Simulation summary

Compound, Space group, Case, Functional, Remark, Specific surface energy [J/m²]
(10-12) Zr5Al3C surface, P6_3/mcm, -, DFT-r2SCAN, -, 1.89
(100) perovskite strontium hafnium sulfide surface, Pnma, -, DFT-r2SCAN, -, 0.65
(10-11) Mg3ZrCu8 surface, P3m1, -, DFT-r2SCAN, -, 1.56
(102) NaCuIn2Te4 surface, I-4, -, r²SCAN+rVV10, -, 0.40
(101) SrGa4 surface, I4/mmm, -, DFT-r2SCAN, -, 0.81
(111) ordered Ba0.875Ca0.125Zn2O3 surface, Fmmm, -, DFT-r2SCAN, -, 0.89
(111) MnSc2O4 surface, Fd-3m, -, DFT-r2SCAN, -, 1.62
indium(I) sulfide (In2S), R-3m, (0001) surface, r²SCAN+rVV10, -, 0.36
(0001) ScMgB surface, P-3m1, -, DFT-r2SCAN, -, 0.79
(011) Sr2InRuO6 surface, P2_1/c, -, DFT-r2SCAN, -, 1.49
(102) CuBSeS surface, I2_12_12_1, -, DFT-r2SCAN, -, 0.39
(01-15) V5Ga2C3 surface, R-3m, -, DFT-r2SCAN, -, 2.22
(110) NiRhSn4 surface, I422, ISPIN = 1, DFT-r2SCAN, -, 0.67
(10-13) Nd3P2Te surface, P-3m1, -, DFT-r2SCAN, -, 0.79
(120) CaCr4C4 surface, I4/m, -, r²SCAN+rVV10, -, 2.11
(010) YCu6Al6 surface, Immm, -, DFT-r2SCAN, -, 1.58
(221) CsCl-type cesium fluoride surface, Pm-3m, -, DFT-r2SCAN, perhaps lowered by a distortion, 0.23
(010) wurtzite-derived Zn3WN4 surface, -, -, DFT-r2SCAN, -, 0.98
Zr2GeTe, P63/mmc, (10-12) surface, DFT-r2SCAN, -, 1.25
(2-1-13) Pd20Te7 surface, R-3, -, DFT-r2SCAN, -, 0.92
(001) La7InTa8O8N16 surface, Cm, -, DFT-r2SCAN, may be polar, 1.56
(10-1) X2-YSO surface, C2/c, -, DFT-r2SCAN, -, 1.10
(001) AgAu5Ge surface, P4/mmm, -, DFT-r2SCAN, -, 0.63
(10-14) Sn4As3 surface, R-3m, -, DFT-r2SCAN, -, 0.40